DFT results

Task: estimate the DFT-PBEsol result for La₃Ru₂Zn₂P (space group I4/mmm).
Answer: magnetic moment per atom 0.00 Bohr magnetons per atom

Task: estimate the DFT-r2SCAN result for CsAlSi (space group P4/nmm).
Answer: formation enthalpy -0.12 eV atom⁻¹

Task: estimate the r2SCAN+rVV10 result for NaYSnO₄ (space group Pnma).
Answer: volume per atom 12.4 Å³/atom

Q: What does r2SCAN+rVV10 give for the (010) Rb₂LiAlAs₂ surface (space group Ibam)?
A: The semilocal ionisation potential IP = E_vac − EV is 1.70 eV and the electron affinity (semilocal DFT) is -0.51 eV.

Q: What does r2SCAN+rVV10 give for the (201) Ba₈Ga₃ surface (space group C2/m)?
A: The electron work function is 2.25 eV.

Q: What does the study of adsorption in HSE06 (starting from r2SCAN's structures) give for the (100) β-gallium oxide surface (space group C2/m)?
A: The H₂O adsorption energy (HSE06) is -0.49 eV, the NH₃ adsorption energy (HSE06) is -0.67 eV and the ΔEad(H₂O) − ΔEad(NH₃) from hybrid DFT (HSE06) is 0.18 eV.

Task: estimate the DFT-r2SCAN result for CaLaCu₃Si (space group Cmmm).
Answer: K0 70 GPa

Q: What does DFT-r2SCAN give for Rb₂Ir₃O₈ (space group R3̄m)?
A: The formation enthalpy is -1.05 eV atom⁻¹.